HSE06 run on monoclinic ordered Al0.5In0.5P0.5Sb0.5 [Cm, monoclinic] finished: volume = 27 Å³ per atom
r²SCAN run on trigonal In3Al3As2Sb4 [P3m1, trigonal] (remark: without LO-TO splitting) finished: highest zone-center phonon = 351 cm⁻¹
optB88-vdW run on tetragonal CaGaN [P4/nmm, tetragonal] finished: formation energy = -1.1 eV per atom
AM05 run on Ga2AlBN4 [R3m] finished: hole mass (harmonic mean over directions) = 0.553 m_e
B3PW91 run on SrAsH [R3m], on the lattice of SrPH finished: computed band gap = 1.6 eV
r²SCAN run on Ga5AlN6 [Pmm2] (remark: without LO-TO splitting) finished: highest zone-center phonon = 752 cm⁻¹
HSE06 run on monoclinic ordered Sr2Cd0.5Hg0.5As2 [Cm, monoclinic] finished: formation energy = -1.0 eV per atom
HSE03 run on trigonal Mo2Si [P-3m1, trigonal] finished: density of states within about 0.2 eV of the Fermi level = 0.545 states/eV per atom, mean Fermi velocity = 6.104 10⁵ m/s
BEEF-vdW run on rhombohedral BaPdNiGa [R3m, rhombohedral] finished: volume = 23 Å³ per atom
vdW-DF-cx run on trigonal CaZnO2 [P3_121, trigonal] finished: volume = 14 Å³ per atom
PBEsol run on tetragonal lead metatantalate (PbTa2O6) [P4/mmm, tetragonal] finished: volume = 14 Å³ per atom
PBEsol run on RbTaSCl4 [C2], -2% biaxial strain in the (010) plane finished: lowest optical phonon at the zone centre (negative if imaginary) = 38.42 cm⁻¹, mean electronic relative permittivity = 3.825, long-wavelength refractive index (mean over directions) = 1.956
rev-vdW-DF2 run on C [Fd-3m], -2.4% uniaxial strain along [111] finished: energy relative to the unstrained cell = 12.61 meV/atom, uniaxial stress, positive in tension = -30.03 GPa
AM05 run on orthorhombic PtNiGeSi [Pmc2_1, orthorhombic] finished: formation energy = -0.5 eV per atom
r²SCAN run on MgYZn2Hg [I-4m2] finished: formation energy = -0.3 eV per atom
rVV10+SOC run on trigonal Pb2NiF6 [P-3, trigonal], on the lattice of Sn2NiF6 finished: magnetic moment = 0.2 μB per atom